First-principles data

DFT (r2SCAN) gives Ta3W4N7 [P-6m2] a DOS within ~0.4 eV of E_F of 0.407 states/eV per atom.
DFT (PBEsol) gives Hf substituting for Zr (8-fold site) in Zr5Ge3N [P63/mcm] (10% Hf) a DOS within ~0.4 eV of E_F of 0.452 states/eV per atom.
hybrid DFT (HSE06) gives a neutral vacancy on the F sublattice in cubic AgF3 [Im-3] (supercell of 32 atoms) a DOS within ~0.4 eV of E_F of 0.231 states/eV per atom.
DFT (PBEsol) gives HfAuAl [P31m] a DOS within ~0.4 eV of E_F of 0.484 states/eV per atom.
DFT (r2SCAN) gives a neutral vacancy on the Te sublattice (next to 2 La and 4 Sr) in tetragonal La4SrTe5 [I4/mmm] (supercell of 30 atoms) a DOS within ~0.4 eV of E_F of 0.661 states/eV per atom.
WC predicts that Pb replacing Zr (site 1 of 2) in rhombohedral TaZr4Hf3N8 [R-3m] (on 1 of 8 sublattice sites) has a DOS within ~0.4 eV of E_F of 0.341 states/eV per atom.
SG4 predicts that IrCo2Cu2Al5 [C2/m] has a DOS within ~0.4 eV of E_F of 0.478 states/eV per atom.
DFT (r2SCAN) predicts that Sc replacing Nb in C40 NbSi2 (with 11.1% scandium) has a DOS within ~0.4 eV of E_F of 0.274 states/eV per atom.
hybrid DFT (HSE06) predicts that a neutral La vacancy (site 1 of 3) in La7Bi2SbN2 [I4/mmm] (24-atom cell) has a DOS within ~0.4 eV of E_F of 0.614 states/eV per atom.
DFT (LDA) predicts that Pb replacing Ge in monoclinic Sc4GeS2 [P21/m] (on 1 of 4 sublattice sites) has a DOS within ~0.4 eV of E_F of 0.685 states/eV per atom.
DFT (PBEsol) predicts that Os replacing Fe in α-FeSi2 (on 1 of 8 sublattice sites) has a DOS within ~0.4 eV of E_F of 0.400 states/eV per atom.
DFT (PBEsol) predicts that cubic Cu5La [F-43m] has a DOS within ~0.4 eV of E_F of 0.461 states/eV per atom.
r²SCAN-L predicts that tetragonal ScSbS [P4/nmm] (remark: doubtful) has a DOS within ~0.4 eV of E_F of 0.072 states/eV per atom.
DFT (PBEsol) predicts that tetragonal Co3Ru3WTi [P4mm] has a DOS within ~0.4 eV of E_F of 1.109 states/eV per atom.
hybrid DFT (HSE06) predicts that Sc3CoIn2 [P4/mmm] has a DOS within ~0.4 eV of E_F of 0.297 states/eV per atom, a spin polarization near the Fermi level of 11.12 % and a largest single-site spin moment (m_max) of 1.793 Bohr magnetons.
HSEsol gives orthorhombic AgPdO3 [Cmmm] a DOS within ~0.4 eV of E_F of 0.289 states/eV per atom.
r²SCAN+D3(BJ)-ATM+SOC gives triclinic Hf4SSe4Te3 [P1] a DOS within ~0.4 eV of E_F of 0.187 states/eV per atom.
hybrid DFT (HSE06) gives a neutral vacancy on the Ir sublattice (site 1 of 3) in orthorhombic CuIr3La4 [Pmm2] (supercell of 32 atoms) a DOS within ~0.4 eV of E_F of 0.524 states/eV per atom.
DFT (r2SCAN) gives tetragonal Cu5RuTi6 [P4mm] a DOS within ~0.4 eV of E_F of 0.675 states/eV per atom.
r²SCAN+rVV10 predicts that Co replacing Pd (next to 7 In, 6 Pd and 1 Zn) in monoclinic In5ZnPd6 [C2/m] (on 1 of 12 sublattice sites) has a DOS within ~0.4 eV of E_F of 0.322 states/eV per atom, a spin polarization near the Fermi level of -5.54 % and a largest single-site spin moment (m_max) of 1.768 Bohr magnetons.
DFT (r2SCAN) gives WAl4 [Cm] a DOS within ~0.4 eV of E_F of 0.305 states/eV per atom.
rMS-RPBEl gives a neutral Pt-on-Sc antisite defect (site 2 of 2) in tetragonal Pt12HfSc3 [P4/mmm] (supercell of 32 atoms) a DOS within ~0.4 eV of E_F of 0.690 states/eV per atom.
DFT (PBEsol) gives Li replacing Zn in tetragonal Al2ZnSc3 [P4/mmm] (on 1 of 4 sublattice sites) a DOS within ~0.4 eV of E_F of 0.617 states/eV per atom.
hybrid DFT (HSE06) predicts that trigonal TaZr2Ba3O9 [P-3m1] has a DOS within ~0.4 eV of E_F of 0.173 states/eV per atom.
r²SCAN+rVV10+SOC predicts that Lu replacing Sc (12-fold site) in monoclinic Al2Zn9Sc3 [C2/m] (on 1 of 6 sublattice sites) has a DOS within ~0.4 eV of E_F of 0.401 states/eV per atom.
DFT (r2SCAN) gives Bi replacing Te (site 1 of 6) in trigonal Mo3TiS2Te6 [P3m1] (on 1 of 24 sublattice sites) a DOS within ~0.4 eV of E_F of 0.272 states/eV per atom.
HSEsol gives Sb replacing P in rock-salt InP (on 1 of 16 sublattice sites) a DOS within ~0.4 eV of E_F of 0.392 states/eV per atom.
MS0 predicts that a neutral Zr-on-Hf antisite defect (next to 4 C and 2 N) in orthorhombic ZrHf5C3N3 [Amm2] (supercell of 24 atoms) has a DOS within ~0.4 eV of E_F of 0.213 states/eV per atom.
DFT (PBEsol) predicts that Cd replacing In in trigonal InPtSr [P31m] (on 1 of 9 sublattice sites) has a DOS within ~0.4 eV of E_F of 0.497 states/eV per atom.
DFT (PBEsol) predicts that Ti2NbGe2 [P4/mbm] has a DOS within ~0.4 eV of E_F of 0.536 states/eV per atom.
hybrid DFT (HSE06) gives Mo replacing Hf in cubic GaCuPdHf [F-43m] (on 1 of 8 sublattice sites) a DOS within ~0.4 eV of E_F of 0.217 states/eV per atom.
r²SCAN+rVV10 gives ZrNiSi [P4/nmm] a DOS within ~0.4 eV of E_F of 0.605 states/eV per atom.